DFT results

crystal & symmetry & functional & remark & E_mix (ref. PdSi and PdGe, both Pnma) [meV/atom] \\
\hline
Pd₄Si₃Ge & Pm, monoclinic & DFT-r2SCAN & doubtful: it includes the strain energy of another functional's geometry & 5.119 \\